Computed values

At the r2SCAN level, CSn2Zr6 (Fm-3m) shows a reflectivity at 450 nm of 47 %, a reflectivity at 550 nm of 49 %, a reflectivity at 633 nm of 48 % and a reflectivity at 650 nm of 47 %.
At the r2SCAN level, AgAu2Mg (I4/mmm) shows a reflectivity at 450 nm of 75 %, a reflectivity at 550 nm of 75 %, a reflectivity at 633 nm of 78 % and a reflectivity at 650 nm of 80 %.
According to r2SCAN, LaAu3Sn2 (Immm) has a reflectivity at 450 nm of 54 %, a reflectivity at 550 nm of 61 %, a reflectivity at 633 nm of 67 % and a reflectivity at 650 nm of 68 %.
At the r2SCAN level, MgFeRh2 (P4/mmm) shows a reflectivity at 450 nm of 60 %, a reflectivity at 550 nm of 58 %, a reflectivity at 633 nm of 54 % and a reflectivity at 650 nm of 54 %.
At the r2SCAN level, PdAu2Al6 (Immm) shows a reflectivity at 450 nm of 22 %, a reflectivity at 550 nm of 68 %, a reflectivity at 633 nm of 88 % and a reflectivity at 650 nm of 89 %.
At the r2SCAN level, AgLaSi3Sr (Fmmm) shows a reflectivity at 450 nm of 43 %, a reflectivity at 550 nm of 45 %, a reflectivity at 633 nm of 41 % and a reflectivity at 650 nm of 40 %.
According to r2SCAN, Au2Cu9Zn (P4/mmm) has a reflectivity at 450 nm of 55 %, a reflectivity at 550 nm of 66 %, a reflectivity at 633 nm of 77 % and a reflectivity at 650 nm of 81 %.
According to r2SCAN+rVV10, AgBiSn2Te4 (P2/m) has a reflectivity at 450 nm of 66 %, a reflectivity at 550 nm of 61 %, a reflectivity at 633 nm of 66 % and a reflectivity at 650 nm of 67 %.
At the r2SCAN level, PdIn6Ge2 (P-62m) shows a reflectivity at 450 nm of 78 %, a reflectivity at 550 nm of 78 %, a reflectivity at 633 nm of 77 % and a reflectivity at 650 nm of 77 %.
At the r2SCAN level, CuPt2Rh2 (C2/m) shows a reflectivity at 450 nm of 73 %, a reflectivity at 550 nm of 77 %, a reflectivity at 633 nm of 78 % and a reflectivity at 650 nm of 79 %.
According to r2SCAN+rVV10, BiCaLaO (P4/nmm) has a reflectivity at 450 nm of 42 %, a reflectivity at 550 nm of 34 %, a reflectivity at 633 nm of 30 % and a reflectivity at 650 nm of 30 %.
According to r2SCAN, ordered MnSb0.5As0.5 (P-6m2) has a reflectivity at 450 nm of 46 %, a reflectivity at 550 nm of 50 %, a reflectivity at 633 nm of 57 % and a reflectivity at 650 nm of 59 %.